Calculated properties

Crystal	Symmetry	Case	Functional	Difference between the largest and the smallest expansion along the cell's axes, from 300 K to 1600 K, in dynamics under a potential corrected by DFT [10⁻⁶/K]
Zr3GaC2	P63/mmc	temperature: 1600	PET-MAD corrected by r2SCAN	2.3